Computed values

SnPbCSi in Pmm2, 1/1 SL by GGA-PBEsol -> calculated band gap 0.00 eV
Ag4TiS4 in I-42m by PET-MAD-S 1.6 (machine-learned potential) -> volume 22.1 Å³ per atom
TiNbCu2Al4 in P-4m2 by revPBE -> density of states within about 0.4 eV of the Fermi level 0.782 states/eV per atom
Ba2Cd2BiAsF2 in P4mm, 1/1 SL by PET-MAD-S 1.6 (machine-learned potential) -> bulk modulus 41 GPa
NiPtFe2 in P4/mmm, 3/3 SL by GGA-PBE -> density 11.90 g/cm³, mean distance to the nearest neighbour 2.577 Å, lattice constant a 2.653 Å, lattice constant c 21.72 Å, mean distance from Ni to its 12 nearest neighbours 2.567 Å, mean distance from Pt to its 12 nearest neighbours 2.680 Å
TiMoN2 in P-6m2 by revTPSS (remark: doubtful: it includes the strain energy of another functional's geometry) -> formation energy -1.09 eV per atom
MnFeS2O8 in C2/m, 1 + 1 superlattice by GGA-PBE -> largest spin moment on one atom 4.131 μB
Fe2MnNiB4 in Pm, 1/1 SL by SevenNet-0 (machine-learned potential) -> bulk modulus 229 GPa
Y4AlGaN6 in P-3m1, 1/1 SL by HSE06@PBE -> calculated band gap 1.84 eV
MoSSe, sheet, two layers, parallel, Se over S by PBE+D3(BJ) (remark: doubtful) -> electron affinity 4.95 eV
HfZrNbNiSi4 in Pm, 1 + 1 superlattice by GGA-PBE -> density of states within about 0.4 eV of the Fermi level 0.458 states/eV per atom
LaThAg4 in P6/mmm, 2 + 2 superlattice by GGA-PBEsol -> volume 22.8 Å³ per atom